Simulation summary

Within rev-vdW-DF2 on r2SCAN+rVV10 geometries, the reaction Zn-O + NH3 → Zn-NH2 + H-O of one molecule with one Zn-O bond in vitreous InGaZnO₄ (at a representative 2.01 Å Zn–O bond, attacked Zn coordinated by 4 O, leaving O by 2 Zn and 2 In at 107°, 118° and 127° to the bond) (remark: not checked against measurements; a learned potential made the glass; other bonds change too; the search is unsure in glasses with a metal) is found to have a ΔE(free molecule + empty glass → pre-reaction complex) of 2.69 eV.